compound  symmetry  case  theory  remark  result
amorphous oxide of In and Ga in the atomic ratio 3:1  -  O atom (bonded to 4 In; 3.75 Å from the defect) at an O vacancy (charge +2; the missing O was bonded to 4 In; nearest metals In at 2.2 Å, In at 2.4 Å, In at 2.7 Å, In at 2.7 Å and In at 3.3 Å)  r2SCAN meta-GGA  not checked against measurements; a learned potential made the glass; includes a lasting rearrangement of the glass; without the cell's charged background, about 0.2 eV higher per unit of positive charge; with the core hole its sign may differ  initial-state contribution to the O 1s binding energy shift from the average over O atoms in the defect-free film 0.23 eV; initial-state O 1s core-level binding energy shift relative to the same atom in the defect-free structure 0.19 eV
CoSi2 (cobalt disilicide)  Fm-3m, no. 225  (111) cleavage with Cr replacing Co atoms at the fracture plane, CaF2-type structure, Cr areal density 2.05 nm⁻² or 1 per 4 in-plane primitive cells, neutral supercell, cut between layers spaced 1.53 Å, Si outermost on both faces  r2SCAN+rVV10 on r2SCAN geometries  not checked against measurements  change in rigid work of separation per Cr atom relative to the pure crystal -0.44 eV; σ_max of the rigid traction–separation curve (estimated at the r²SCAN peak position) 30.7 GPa; relative change in cohesive strength vs. the pure crystal (estimated at the r2SCAN peak-stress separation) -3.6 %
antipolar orthorhombic (Pbca) HfO2 with N on 1.56% of the anion sites and H on 1.56% of the anion sites  -  stress-free, Hf32O62NH cell  r2SCAN+rVV10  not checked against measurements  min(a_pc, b_pc, c_pc) 4.991 Å; b_pc (a_pc ≤ b_pc ≤ c_pc) 5.055 Å; longest cell edge in the pseudocubic setting 5.218 Å
amorphous indium gallium zinc oxide with an atomic ratio of In:Ga:Zn = 2:3:1  -  Ga atom (bonded to 4 O; 3.89 Å from the defect) at an O vacancy holding one H (charge +1; as H on metal; the missing O was bonded to 2 In and 1 Ga; nearest metals Ga at 1.9 Å, In at 1.9 Å, In at 2.5 Å, Ga at 2.9 Å and Zn at 3.0 Å)  LAK on r2SCAN geometries  such values missed their lab check; a learned potential made the glass  ⁷¹Ga quadrupolar coupling constant C_Q -10.2 MHz
clean Al(111)  -  O atom (in C6MoO5; bonded to C; one of 5 alike) of reacted Mo(CO)6 (split into C6MoO5 (on Al) and O (on Al)), at a coverage of 0.91/nm²  r2SCAN on r2SCAN+rVV10 geometries  other products may be lower  Q_Bader of O (ground state) -1.17 e; Bader charge on O in the core-hole state, including the charge of the hole -0.73 e; screening electrons gained by the adsorbate with the core hole (Bader count, which overstates charge transfer) 0.66; full span of initial-state O 1s XPS shifts within the set of like atoms (highest − lowest) 0.70 eV
tungsten at a coherent Σ3 (111)[1-10] twin boundary in face-centered cubic iridium  -  substitutional at Ir site, 3.12 solute atoms/nm²  r2SCAN meta-GGA  -  minimum W-Ir internuclear distance 2.70 Å; net atomic charge of the W solute from Bader analysis 1.35 e; change in grain boundary normal expansion with respect to the clean boundary 0.02 Å
wurtzite-structure Al0.75Sc0.25N containing 8.33 at.% zinc and 8.33 at.% titanium relative to total cations  -  zero external stress, single Al28Sc12Ti4Zn4N48 SQS cell, concerted ferroelectric switching via layered hexagonal geometry  r2SCAN+rVV10  -  mean anion displacement between the two polarization states, relative to the cations 1.059 Å; effective charge per anion over the polarization reversal path -3.03 e
amorphous oxide of Ga and Zn in the atomic ratio 1:5  -  O atom (bonded to 1 Ga and 3 Zn; 3.81 Å from the defect) at interstitial H (charge -1; as H on metal; nearest metals Zn at 1.6 Å, Zn at 1.8 Å, Zn at 3.0 Å, Zn at 3.0 Å and Zn at 3.2 Å)  r2SCAN meta-GGA  such values missed their lab check; a learned potential made the glass; usually not the lowest form at this charge  ¹⁷O C_Q -2.48 MHz; quadrupolar asymmetry parameter η_Q 0.65
antipolar orthorhombic (Pbca) ZrO2 with Sc on 3.12% of the cation sites and V on 3.12% of the cation sites  -  stress-free, one quasi-random Zr30ScVO64 cell  r2SCAN+rVV10  -  Bader charge of Sc (average) 2.14 e; Bader charge of Zr (average) 2.69 e; Bader charge of V (average) 2.34 e; Bader charge of O (average) -1.33 e
bare m-ZrO2(001) surface  -  ordered monolayer of the alcohol C10H5F17O (R-OH → RO* + H*, R = 1H,1H,2H,2H-perfluorodecyl, H* on a surface anion), 3.73 × 10¹⁴ molecules/cm², 1 per cell  rev-vdW-DF2  this kind of calculation missed its lab check; such changes were mostly too negative; the surface may rebuild to a lower form  surface-dipole contribution to the work function change on coating (vacuum-level step, no band bending) 0.70 eV
amorphous oxide of Ga and Zn in the atomic ratio 2:1  -  Zn atom (bonded to 4 O; 3.74 Å from the defect) at interstitial H (charge +1; as a hydroxyl; nearest metals Ga at 2.4 Å, Zn at 2.5 Å, Ga at 2.6 Å, Ga at 3.0 Å and Ga at 3.1 Å)  r2SCAN meta-GGA  such values missed their lab check; a learned potential made the glass; the sign means little, as η is near 1  ⁶⁷Zn quadrupole coupling constant (C_Q) 10.8 MHz; quadrupolar asymmetry parameter η_Q 0.94
Si3Ge (P-4m2) doped with magnesium to 7.5×10²⁰ cm⁻³ (6.25% of the germanium sites)  -  periodically doped ordered alloy, neutral impurities, r2SCAN cell parameters from before doping, excluding SOC  HSE06 on r2SCAN geometries  not checked against measurements; its carriers are neither clearly free nor bound; the valence band edge is ill-defined  calculated mean energy of the lowest minority-spin impurity band in the gap above the valence band edge 0.15 eV; calculated bottom of the lowest minority-spin impurity band in the gap, above the valence band edge 0.05 eV; calculated upper edge of the lowest minority-spin in-gap impurity band above the VBM 0.51 eV; occupancy of the lowest minority-spin impurity band in the band gap 57 %; PDOS weight on Mg of the lowest minority-spin in-gap impurity state 5 %; weight of the lowest minority-spin in-gap impurity band on the atoms neighboring Mg 33 %